DFT results

According to HSE06, La_Ge in zinc-blende Ge₀.₅Si₀.₅ (ordered model, charge -1, La relaxed off the site, like an interstitial beside a vacancy) (remark: from a small supercell, whose images affect the defect strongly; rough, as an atom is too loosely held to be harmonic) has a spring constant for stretching between lanthanum and each of the 2 closest silicon atoms adjacent to it or to its initial position of 6.7 eV/Å², a stretching constant k(La–Si) for the 3rd nearest Si among atoms neighboring La or its starting site of 4.0 eV/Å², a radial force constant for the shortest La–Ge contact (counting Ge atoms neighbouring La or its unrelaxed site) of 3.4 eV/Å² and a stretching constant k(La–Si) for the 4th nearest Si among atoms neighboring La or its starting site of 3.7 eV/Å².